RPBE predicts that C₆HfSi₃V₂ (P31m, no. 157) has an average DOS within approximately ±0.4 eV of the Fermi level of 0.442 states/eV per atom.

PET-OMat-S (machine-learned potential) predicts that Li2Mn3NbO8 (C2/m) (remark: without LO-TO splitting) has a highest Γ-point phonon frequency of 692 1/cm.

PBE+D3(BJ) predicts that HgO (P3221) has a conduction-band effective mass of 1.87 m_0.

r²SCAN gives AlGaSe₃ (C2/m, no. 12) a computed smallest direct gap of 0.616 eV.

GGA-PBE predicts that LiBeP (P4/nmm) (on the lattice of LiBeAs) has a Voigt–Reuss–Hill shear modulus of 28.77 GPa, a polycrystalline Young's modulus (Hill) of 69.47 GPa, an elastic stiffness coefficient c11 of 122.0 GPa, an elastic stiffness coefficient c12 of 0.83 GPa and an elastic stiffness coefficient c13 of 11.98 GPa.

GGA-PBEsol gives LaNaO2 (R-3m) (at 10 GPa) a lowest optical phonon frequency at Γ (imaginary shown as negative) of -114.8 1/cm, an average high-frequency dielectric constant of 3.740, a long-wavelength refractive index n_∞ averaged over polarisation directions of 1.934 and an optical birefringence (extraordinary minus ordinary) of -0.258.

revPBE gives MgNi₄Si (P6̄m2, no. 187) (under an applied pressure of 10 GPa) an average DOS within approximately ±0.2 eV of the Fermi level of 0.623 states/eV per atom.

GGA-PBEsol gives CsO₆Te₂ (R3̄m, no. 166) (+2% isotropic strain within the (112̄0) plane) an E_strain of 8.767 meV atom⁻¹ and a mean in-plane stress σ_∥ (positive = tensile) of 4.321 GPa.

r²SCAN+D4 predicts that K3NaTe2O6 (P-3) has a conduction-band effective mass of 1.18 m_0.

Measurements on YNbO4 (C2/c) find an optical gap of 4.4 eV (luminescence excitation spectrum). GW (G0W0@PBE) gives yttrium niobate (P2₁, no. 4) a computed band gap of 3.97 eV.

PET-OMAD-S (machine-learned potential) predicts that As₂PbSi (R3m, no. 160) (remark: doubtful: it includes the strain energy of another functional's geometry) has a heat of formation of 0.11 eV per atom.

GGA-PBEsol gives ordered In₀.₂₅Ga₀.₇₅P₀.₅As₀.₅ (Pmm2, no. 25) a maximum distance from As to its first-shell neighbors of 2.588 Å.